Calculations on MgFeMo₂O₈ (space group C2/m) with r2SCAN+U yield a largest atomic moment of 3.43 μB, a magnetisation of 0.00 T and a lead of parallel spins over the best other order of -5 meV per magnetic atom.
Calculations on RbMnH₃ (space group Pm3̄m) with r2SCAN+rVV10 yield a largest atomic moment of 3.86 μB, a magnetisation of 0.00 T and a lead of parallel spins over the best other order of -102 meV per magnetic atom.
Calculations on K₂Mn₂CrS₄ (space group Ibam) with r2SCAN+rVV10 yield a largest atomic moment of 3.86 μB, a magnetisation of 0.00 T and a lead of parallel spins over the best other order of -355.2 meV per magnetic atom.
With r2SCAN meta-GGA, we obtain for U₄Tc₇Si₆ (space group Im3̄m) a largest atomic moment of 0.95 μB, a magnetisation of 0.11 T, a size of the spin polarisation at Fermi level of 21 % and a lead of parallel spins over the best other order of 37 meV per magnetic atom.